r2SCAN+rVV10 run on thallium tin sulfide (Tl4SnS3) [P4/ncc] finished: hydrostatic bulk modulus = 25.3 GPa
DFT-r2SCAN run on Gd4BC2Br3 [P2_1/m] finished: states at the Fermi level = 0.18 per eV per atom
DFT-r2SCAN run on calcium silver silicide (Ca2AgSi2) [C2/m] finished: interband ε2 (0.5 eV) = 10, interband ε2 (0.75 eV) = 9.6, interband ε2 (1 eV) = 6.9, interband ε2 (1.25 eV) = 11, interband ε2 (1.5 eV) = 11, interband ε2 (2 eV) = 11
r2SCAN shifted to the HSE06 gap with spin–orbit coupling run on Bi2IrS4Br [C2/m] finished: refractive index at 589 nm (at 9° from c) = 3.42, refractive index at 589 nm (nearly perpendicular to the bc plane) = 3.99, refractive index at 589 nm (along b) = 4.35
DFT-r2SCAN run on Sm-Ru-Sn compound Sm2Ru3Sn5 [I-43m] finished: elastic constant (C11) = 176 GPa, elastic constant (C12) = 86.7 GPa, elastic constant (C44) = 37.4 GPa
DFT-HSE06 run on ordered Cs1.5K0.5OsO4 [P-3m1] finished: computed least direct gap = 2.53 eV
DFT-r2SCAN run on Nb-Co-Al compound NbCoAl2 [P4/mmm] finished: resistivity times mean free path along worst axis = 36.3 ×10⁻¹⁶ Ω m²
r2SCAN+rVV10 shifted to the HSE06 gap run on francium sodium niobium sulfide (FrNa2NbS4) [I-42m] finished: refractive index at long wavelengths = 2.09, electronic permittivity = 4.38, refractive index at 589 nm = 2.22, birefringence at long wavelengths = 0.002, birefringence at 589 nm = 0.004, Abbe number = 11
DFT-r2SCAN run on tantalum sulfide (Ta2S3) [P2_1/m] finished: formation energy = -1.2 eV per atom
r2SCAN+rVV10 run on yttrium tin bismuth selenide (Y6Sn2BiSe3) [C2/m] finished: states at Fermi level with spin-orbit coupling = 0.22 per eV per atom
DFT-r2SCAN run on Y3NS3 [Pnma] finished: gap slope with pressure = -58.1 meV/GPa, computed gap slope with log volume = 4.20 eV, computed least direct gap slope with log volume = 4.20 eV, hydrostatic bulk modulus = 72.3 GPa
r2SCAN+rVV10 run on KAgHfTe3 [P21/m] finished: energy above hull = 0.0 meV/atom, cohesive energy = 3.95 eV/atom, density = 6.47 g/cm³, formation energy with spin-orbit coupling = -0.897 eV/atom
DFT-r2SCAN run on La2BC2 [I4/mmm] finished: mean Bader charge (La) = 1.57 e, mean Bader charge (B) = 1.50 e, mean Bader charge (C) = -2.32 e
DFT-r2SCAN run on Hf-Cu compound Hf2Cu [C2/m] finished: absorption of a small sphere in water (400 to 700 nm) = 17 μm²/μm³, absorption of a small sphere in water (700 to 1350 nm) = 4.3 μm²/μm³
DFT-r2SCAN run on Mn-Pd-Au compound MnPd15Au4 [P4/mmm] finished: electrons per atom (filled shells, Mn 3d) = 5.4, band centre from the Fermi level (filled shells, Mn 3d) = -2.80 eV, electrons per atom (filled shells, Pd 4d) = 9.3, band centre from the Fermi level (filled shells, Pd 4d) = -2.36 eV, electrons per atom (filled shells, Au 5d) = 9.7, band centre from the Fermi level (filled shells, Au 5d) = -3.99 eV
DFT-r2SCAN run on Y-Ag-In compound Y2AgIn2 [Amm2] finished: nearest neighbours (Ag–In) = 2.78 Å, nearest neighbours (Y–Ag) = 3.17 Å, nearest neighbours (Y–In) = 3.20 Å
DFT-r2SCAN run on yttrium protactinium vanadium oxide (YPaV2O8) [I-4m2] finished: net magnetic moment = 0.2 μB per atom
DFT-r2SCAN run on Zr3AsSe3 [I4_132] finished: bulk over shear modulus = 1.50, longitudinal sound speed = 4.78 km/s, transverse sound speed = 2.84 km/s, mean sound speed = 3.15 km/s, Debye temperature = 331 K, minimum lattice thermal conductivity = 0.73 W/(m K)
r2SCAN+rVV10 run on C19H11N3 [P-1] finished: hole mass (at 9° from a) = 2.2 m_e, hole mass (at 19° from [011]) = 6.3 m_e, hole mass (at 11° from [01−1]) = 30 m_e
DFT-r2SCAN run on V6GeAs [Pm-3] finished: elastic constant (C11) = 373 GPa, elastic constant (C12) = 120 GPa, elastic constant (C44) = 84.0 GPa
DFT-r2SCAN run on Ca5Sn4 [C2/m] finished: permittivity at 633 nm (ε1) = 8.6, permittivity at 633 nm (ε2) = 21
r2SCAN+rVV10 run on strontium silver nitride (Sr8Ag2N) [C2/m] finished: resistivity times mean free path along worst axis = 71.6 ×10⁻¹⁶ Ω m², spin polarisation of current = -18 %
DFT-r2SCAN run on La-Mg-Al compound La2Mg16Al [R3m] finished: formation energy = -0.1 eV per atom
r2SCAN+rVV10 run on C11H12Cl2N2S2 [Fdd2] finished: energy above hull = 206 meV/atom, cohesive energy = 4.65 eV/atom, density = 1.60 g/cm³
DFT-r2SCAN run on TiAl3-type TlPd3 [I4/mmm] finished: states at the Fermi level = 0.33 per eV per atom
r2SCAN+rVV10 run on uranium tin bromide (USnBr6) [P-1] finished: sizes of spin moments (with spin-orbit coupling, U) = 1.84 μB
DFT-r2SCAN run on Mg-Pt-Sn compound Mg4PtSn3 [P4/mmm] finished: states at Fermi level with spin-orbit coupling = 0.36 per eV per atom
r2SCAN+rVV10 run on Ba4Sb2F [I4/mmm] finished: nearest neighbours (Ba–F) = 2.61 Å, nearest neighbours (Ba–Sb) = 3.45 Å
DFT-r2SCAN run on PdPtAl [P63/mmc] finished: colour CIELAB (L*) = 81, colour CIELAB (a*) = 0.00, colour CIELAB (b*) = 4, colour CIELAB (C*) = 4
DFT-r2SCAN run on NaLi2BO3 [P21/c] finished: mean Bader charge (Na) = 0.87 e, mean Bader charge (Li) = 0.89 e, mean Bader charge (B) = 2.39 e, mean Bader charge (O) = -1.68 e
DFT-r2SCAN run on lithium scandate [I4_1/amd] finished: quadrupole coupling size (Sc) = 2.45 MHz, highest NQR line (Sc) = 0.525 MHz, field gradient Vzz (O) = -0.59 ×10²¹ V/m², field gradient's asymmetry (O) = 0.17, quadrupole coupling size (O) = 0.362 MHz, highest NQR line (O) = 0.108 MHz
DFT-r2SCAN run on EuBN2 [R-3c] finished: log moment slope with log volume = 0.21, hydrostatic bulk modulus = 119 GPa